LDA gives CuAu-I ordered GaInAs2 (P-4m2) (-1% biaxial strain in the (001) plane) a calculated band gap of 0.00 eV. In experiments on Ga0.5In0.5As (alloy), the band gap is 0.8 eV (polycrystal, 100 K, direct, n = 5e16 to 2.5e18 cm-3, photoconductivity).
PBE0 gives ordered Sc0.5In0.5N (P4/mmm) a calculated band gap of 2.09 eV.
rigid-ion Morse (force field) predicts that ZnO (P6_3/mmc) (remark: doubtful: it includes the strain energy of another functional's geometry) has an energy relative to the zinc blende structure of 320.5 meV/atom.
PBEsol predicts that PdFe2Co (P3m1) has a density of 9.461 g/cm³, a mean distance to the nearest neighbour of 2.493 Å, a lattice constant a of 2.609 Å, a lattice constant c of 8.247 Å and a mean distance from the Pd site to its 12 nearest neighbours of 2.621 Å.
SCAN gives SnSi7C8 (Pm) (remark: doubtful: it includes the strain energy of another functional's geometry) a formation energy of -0.12 eV per atom.
revPBE predicts that a 2D form of MoReS2Se2 has a density of states within about 0.2 eV of the Fermi level of 0.520 states/eV per atom.
r2SCAN gives SrAl2SnO6 (I-42m) an electron effective mass of 0.37 electron masses.
LDA predicts that K2BiAsSnS6 (P3) (+1% (0001) biaxial strain) has a volume of 25.5 Å³ per atom.